Computed values

At the r2SCAN+rVV10 level, the reaction O(surface) + 2 HF(g) → 2 F(surface) + H2O(g) on rearranged form of bare β-Ga2O3(010), after replacing 10.2 O per nm² by 2 F each (1.37 nm² cell) (remark: not checked against measurements; a rebuilt layer, which a real surface needn't reach) shows a mean reaction energy (from zero up to this coverage) of -1.71 eV and a mean reaction energy (from 7.3 per nm² up to this coverage) of -0.94 eV.

According to HSE06 on r2SCAN geometries, a metal with a share of the trapped electrons at an O vacancy holding one H (charge -1; with two electrons trapped on metals) in amorphous Ga-Zn-O with Ga:Zn = 1:5 (remark: such values missed their lab check; a learned potential made the glass; some sites may ionize in a larger cell; most sites are probably less stable than at charge +1) has a size of the quadrupole coupling C_Q of ⁶⁷Zn (mean over 9 sites where that is Zn) of 26.4 MHz, a size of the quadrupole coupling C_Q of ⁶⁷Zn (lowest of 9 sites where that is Zn) of 10.1 MHz, a size of the quadrupole coupling C_Q of ⁶⁷Zn (highest of 9 sites where that is Zn) of 47.9 MHz and a scatter (1σ) of the size of the quadrupole coupling C_Q of ⁶⁷Zn (over 9 sites where that is Zn) of 13.8 MHz.

At the HSE06-D3(BJ)//r2SCAN+rVV10 level, the reaction Cl* + H* → HCl(g) (recombinative desorption) at neighbouring atoms of two dimers in one row (Si-Cl and Sn-H) on otherwise H-terminated Si(001)-(2×1) (in-plane supercell area 2.36 nm²) (remark: not checked against measurements) shows a reaction energy (to the separated products) of 2.55 eV, a reaction energy (to the adsorbed products, before desorption) of 2.19 eV and a desorption energy of the gaseous product of 0.36 eV.

At the r2SCAN+rVV10 level, a C atom (bonded to 3 H and N; one of 8 alike) of intact adsorbed Hf(NMe2)4 on bare (0001) face of beta-Si3N4 (surface coverage 0.67 nm⁻²) (remark: the surface is metastable, as it has a lower form; partly dissociated, with a bond stretched by over 18%) shows a shortest bond length C-H of 1.08 Å, a longest bond length C-H of 1.10 Å, a bond length C-N of 1.45 Å and a height above the adsorbate-free surface's top heavy atom of 4.2 Å.

At the ωB97M-V//ωB97X-D3(BJ) level, gaseous Ir(MeCp)(C2H4)2 (name: bis(ethylene)(methylcyclopentadienyl)iridium) shows a change in the cation's energy on relaxing from the neutral's geometry of -0.63 eV.

According to LDA, anatase TiO2 with 1 Y for Ti and 1 Cl for O in 16 formula units (lowest arrangement found, stress-free, space group Pm, the ideal anatase cell's axes a ≤ b) (remark: not checked against measurements; its symmetry isn't settled; one mode may be slightly unstable; includes local shifts around the defects) has a mean polar displacement of Ti along a of 0.034 Å, a mean polar displacement of Ti along b of 0.000 Å and a mean polar displacement of Ti along c of 0.004 Å.

According to r2SCAN+rVV10//rev-vdW-DF2, CH3NCH(O)O* → CH3NCHO* + O* on Cu(111) (remark: not checked against measurements) has a reaction energy (each species adsorbed separately) of -1.12 eV.

According to G0W0@r2SCAN + r2SCAN relaxation energies, a Hf-for-Ga substitution (HfGa) in CuAu-I GaAlAs2 (alloy with an ordered atomic arrangement) (remark: spin-orbit coupling matters here, and is left out; less sure for a partly filled d or f shell; not converged with the cell's size; not checked against measurements) has a transition level above valence band (+1/0) of 1.61 eV.

According to transition-state theory on rev-vdW-DF2//r2SCAN+rVV10, the reaction OH* + BuSH → SBu* + H2O (BuSH = butanethiol) on OH-terminated α-cristobalite SiO2(101) (single silanols, 4.9 OH/nm²) (10 Pa gas pressure, 1.63 nm² cell) (remark: this method missed its lab check on sticking probabilities) has a log10 of the net rate per site in s⁻¹, ignoring competing reactions (150 °C) of -11.8, a log10 of the net rate per site in s⁻¹, ignoring competing reactions (250 °C) of -9.9, a log10 of the net rate per site in s⁻¹, ignoring competing reactions (350 °C) of -8.5 and a log10 of the net rate per site in s⁻¹, ignoring competing reactions (450 °C) of -7.6.

According to r2SCAN+rVV10, one N2 molecule in OSG (SiCOH) with one methyl group per Si atom (modeled as Si22C22O33H66) (TS geometry at one supercell's bottleneck, centred 1.55 Å from the nearest atom of the empty host, with a closest N–H contact of 2.46 Å) (remark: the glass is a bond-switching model; what the saddle joins is unconfirmed; the top is approximate, as no saddle converged) has a Bader charge of the molecule of -0.02 e, a bond length in the molecule of 1.112 Å, a largest displacement of an atom of the glass of 1.40 Å and a strain energy of the glass of 0.29 eV.

According to PBE0-D3(BJ)//ωB97X-D3(BJ), the gas-phase dissociative electron attachment e⁻ + TaMeCl4 → TaCl4⁻ + CH3 (remark: not checked against measurements; a ground state's spin is unsure) has a thermochemical threshold energy at 0 K of 0.53 eV.

According to r2SCAN+rVV10, AlN (wurtzite), In content 41.7% of cation sites (zero pressure, one Al28In20N48 SQS) has a volume per cation site of 24.60 Å³, a c/a ratio of 1.614 and a mean internal parameter u of 0.3793.